Within r²SCAN+rVV10, anatase TiO2 with 1 La for Ti and 1 Sb for Ti in 8 formula units (lowest arrangement found, stress-free, space group P1) (remark: not checked against measurements) is found to have a normalized projection of the VBM onto O atoms of 0.91, a normalized projection of the VBM onto Ti atoms of 0.08 and a proportion of the conduction band edge derived from titanium states of 0.97.
A zirconium dopant on a boron site (ZrB) in zinc-blende boron nitride (with the pure elements as reservoirs) was studied in r²SCAN with HSE06 band edges (remark: not converged with the cell's size; not checked against measurements), where its formation energy for E_F in the middle of the band gap equals 8.60 eV and its thermodynamically stable charge state at E_F = E_VBM + E_g/2 equals 1 e.
Within rev-vdW-DF2, *AlCl → *Al + *Cl on the mixed Al/Co-terminated CoAl(110) surface (remark: this method missed its lab check) is found to have a barrier height from the adsorbed reactant to the transition state of 0.98 eV and an E_TS − E(gas-phase reactant) of -2.02 eV.
an adatom of C on free-standing monolayer 1T-HfS2 was studied in hybrid DFT (HSE06) (remark: the same atoms are lower as another defect; such sites, shapes and spins missed their lab check), where its M_tot (spin only, q = +2) equals 0.0 μB, its nearest-neighbor C–S distance in charge state +2 equals 1.67 Å, its Bader partial charge on the C atom, cell charge +2 equals -0.77 e, its M_tot (spin only, q = +1) equals 1 μB, its nearest-neighbor C–S distance in charge state +1 equals 1.73 Å and its Bader partial charge on the C atom, cell charge +1 equals -0.83 e.
An ordered monolayer of the thiol C11H24OS (R-SH → RS* + H*, R = 11-hydroxyundecyl, H* on a surface anion) on unmodified Cu2O (111) surface was studied in r²SCAN+rVV10 on rev-vdW-DF2 geometries (remark: this kind of calculation missed its lab check; a non-stoichiometric surface may be more stable; at one density or more, the molecules pull a cation off the surface, and may etch it; at one density or more, includes a rearrangement of the surface), where its grafting density that minimizes the energy per molecule (candidates 3.23 and 4.84) equals 4.84 molecules/nm².
Within HSE06 + Boltzmann transport with a constant mean free path, LaPdCd2 (Cmcm, orthorhombic) (r2SCAN structure, axes a < c < b) (remark: not checked against measurements) is found to have a transverse orbital magnetoresistance Δρ/ρ at Bλ = 100 T nm (averaged over three axes) of 2.7 %, a transverse orbital magnetoresistance Δρ/ρ at Bλ = 1000 T nm (averaged over three axes) of 69 %, an orbital magnetoresistance with field parallel to current (average of three axes, B times mean free path = 100 T nm) of 1.3 % and an orbital magnetoresistance with field parallel to current (average of three axes, B times mean free path = 1000 T nm) of 24 %.
one Sc atom on free-standing pristine monolayer GaS was studied in rev-vdW-DF2 on r²SCAN+rVV10 geometries (remark: not checked against measurements; a trap on the path costs more to leave; the highest hop lies on one face, not in the crossing), where its through-plane migration barrier across the sheet from the landing site equals 0.34 eV.
Within DFT (PBEsol), the band of the antisymmetric N-C stretch of CH3 bonded to N (mixed with the rock of CH3 bonded to N; bend of OH bonded to Si; the lower in wavenumber of 2 such; one mode per cell) at the reacting site after the step O-H* + HfCp(NMe2)3 → O-Hf(C5H5)(NMe2)2* + HNMe2 on α-cristobalite SiO2(101) with 4.9 single silanols per nm² (1.6 nm² cell) (remark: not checked against measurements; the product may have lower forms) is found to have an out-of-plane IR intensity per cell of 0.4 km/mol.
Within DD-PBE0 + transition-state theory with r²SCAN prefactors, O vacancy in amorphous In–Zn–O with a cation ratio In:Zn of 1:2 (mean over samples) (remark: a learned potential made the glass; not checked against measurements) is found to have a log10(D [cm²/s]) (q = +2, T = 100 °C) of -17.5, a log10(D [cm²/s]) (q = +2, T = 200 °C) of -14.1, a log10(D [cm²/s]) (q = +2, T = 300 °C) of -11.9 and a log10(D [cm²/s]) (q = +2, T = 400 °C) of -10.3.
Pt on free-standing divacancy graphene was studied in HSE06+rVV10 on r²SCAN+rVV10 geometries (remark: not checked against measurements; leaving the opening costs more), where its through-plane migration barrier across the sheet from the landing site equals 0.08 eV.
The reaction Zn(py)2* + 2 F* → Zn vacancy + ZnF2(py)2(g) (py = pyridine) at a top Zn atom (originally bonded to 5 F) on ZnF2(110) (1.65 nm² cell) was studied in HSE06-D3(BJ)//r²SCAN+rVV10 (remark: not checked against measurements; a state may be metastable), where its etch product desorption energy equals 3.73 eV.
gaseous BCl2 (name: boron dichloride) was studied in ωB97X-D3(BJ), where its charge on the B atom from Hirshfeld population analysis (HPA) equals 0.08 e, its net charge on each Cl atom from Hirshfeld population analysis equals -0.04 e, its Hirshfeld atomic spin population of boron equals 0.74 and its Hirshfeld spin population per Cl atom equals 0.13.
the gas-phase reaction SbCl2(NEtMe) → SbCl2 + NEtMe was studied in a collision-limit estimate on r²SCAN-D4//PBE0-D3(BJ) (remark: not checked against measurements), where its upper limit of log10 k∞ (k∞ in s⁻¹) at 200 °C equals -3.7, its upper limit of log10 k∞ (k∞ in s⁻¹) at 300 °C equals 0.3 and its upper limit of log10 k∞ (k∞ in s⁻¹) at 400 °C equals 3.2.
Within DFT (r2SCAN), an O atom (bonded to 3 In and 1 Zn; 3.42 Å from the defect) at an O vacancy holding one H (charge -1; as H on metal; the missing O was bonded to 3 In and 1 Zn; nearest metals Ga at 1.7 Å, In at 1.7 Å, In at 2.5 Å, In at 2.9 Å and Zn at 3.2 Å) in amorphous multicomponent oxide with In, Ga and Zn cations in a mole ratio of 4:1:1 (remark: such values missed their lab check; a learned potential made the glass; metals trap two of the electrons, and in HSE06 such forms are almost never as stable as charge +1) is found to have a C_Q(¹⁷O) of 2.19 MHz and an asymmetry parameter η of the electric field gradient tensor of 0.82.
An O atom (bonded to 1 In and 2 Ga; 3.30 Å from the defect) at interstitial H (charge -1; as a hydroxyl; nearest metals Ga at 2.5 Å, Zn at 2.5 Å, Ga at 2.9 Å, Zn at 2.9 Å and Zn at 3.2 Å) in InGaZnO4 (amorphous, low density, 4.75 g/cm³) was studied in DFT (r2SCAN) (remark: such values missed their lab check; a learned potential made the glass; metals trap two of the electrons, and in HSE06 such forms are almost never as stable as charge +1; includes a lasting rearrangement of the glass), where its C_Q(¹⁷O) equals 6.23 MHz and its asymmetry parameter η of the electric field gradient tensor equals 0.05.
the H-elimination step cyclo[C(CH2CH3)CH2CH2CH2CH2]* → cyclo[C(CH2CH3)CH2CH2CH2CH]* + H* on an Ru(10-15) slab was studied in r²SCAN+rVV10//rev-vdW-DF2 (remark: not checked against measurements), where its reaction energy relative to isolated adsorbed species, without coadsorbate interactions equals -0.89 eV.
the aqueous conversion of [Ni(HO2)3(H2O)3]⁻ (octahedral, triplet, ligand bound by 3 O, protonated at O ×3) to [Ni(HO2)3(H2O)2]⁻ (square pyramidal, triplet, ligand bound by 3 O, protonated at O ×3) (balanced by liquid water; ligand, in any protonation state: peroxide) was studied in ωB97M-V/SMD//B3LYP-D4 with no outer waters (remark: not checked against measurements), where its standard ΔG at 25 °C equals 13.9 kJ mol⁻¹.
Within rev-vdW-DF2, Cl on S's site in free-standing monolayer 1T-PtS2 (remark: not checked against measurements) is found to have a neutral formation energy from Cl2 gas and α-S of 0.51 eV.
Within transition-state theory on HSE06-D3(BJ)//r²SCAN+rVV10, the reaction O-[C3H7Cl2Si]* + HfCp(NMe2)3 → O-Hf(C5H5)(NMe2)2* + [C3H7Cl2Si]NMe2* (HfCp(NMe2)3 = (cyclopentadienyl)tris(dimethylamido)hafnium) at a full inhibitor layer of trichloro(propyl)silane (bound by Si(nPr)Cl3 + H* → SiC3H7Cl2* + HCl; 2.5 per nm²), less one molecule per cell, on amorphous HfO2 surface bearing 6.7 OH groups per nm² (1.19 nm² cell, gas at 10 Pa) (remark: not checked against measurements; one patch of a glass that a learned potential made; with estimated vibrations) is found to have a log k (base 10, k in s⁻¹) for the surface reaction from the adsorbed state at 250 °C of -13.1.
Within DFT (r2SCAN), interstitial N solute at the (011) twin interface in NiSi with the MnP structure (3.01 solute atoms per nm²) (remark: the solute changed the boundary's structure) is found to have a shortest N–Si interatomic distance of 1.74 Å, a shortest N–Ni interatomic distance of 1.96 Å, a Bader charge on the nitrogen solute of -2.02 e and an expansion normal to the boundary relative to the clean boundary of 0.32 Å.
Within r²SCAN + T-matrix and Boltzmann transport, Au on Si's site in diamond cubic Si (Fd-3m) (charge +1, no free-carrier scattering, 1e20 defects/cm³) (remark: this method missed its lab check on dopants that give free carriers; rough, as its electronic state depends on the k-points; rough, as an atom is too loosely held to be harmonic; sensitive to a small gap between the defect's levels) is found to have a lattice thermal conductivity (LTC) at T = 200 K of 29.4 W m-1 K-1, a lattice thermal conductivity (LTC) at T = 400 K of 24.8 W m-1 K-1 and a lattice thermal conductivity (LTC) at T = 600 K of 20.4 W m-1 K-1.
gaseous IrBr2 (name: iridium dibromide) was studied in binary-encounter-Bethe (BEB) theory on Hartree-Fock orbitals with an ωB97M-V threshold (remark: not checked against measurements; Hartree-Fock's electronic state may differ from DFT's), where its total EI cross section (10 eV) equals 0.0132 Å², its total EI cross section (12 eV) equals 0.307 Å², its total EI cross section (15 eV) equals 2.21 Å², its total EI cross section (20 eV) equals 5.35 Å², its total EI cross section (30 eV) equals 9.23 Å² and its total EI cross section (50 eV) equals 12.0 Å².
F at the Σ9 (221)[1-10] symmetric tilt grain boundary in bcc Mo (one solute atom per 0.89 nm²) was studied in RPBE (remark: the same calculation in r2SCAN missed its lab check), where its ΔE_seg for the most stable segregation site, bulk Mo substitutional reference (negative = attractive) equals -2.63 eV.
SiMe3(NMe2) adsorbed on bare InP(110) (coverage 0.68 per nm², intact) was studied in r²SCAN+rVV10, where its surface distortion energy equals 0.23 eV, its molecular deformation energy on adsorption equals 0.20 eV, its E_int between the deformed adsorbate and surface equals -1.60 eV and its adsorption energy contribution from nonlocal vdW correlation equals -0.46 eV.